Computed values

Crystal; Symmetry; Functional; Formation energy from the elements [eV atom⁻¹]
AuGaTe2; I-42d; r2SCAN+rVV10; -0.2
Ag3Au6Zn; P21/m; DFT-r2SCAN; -0.1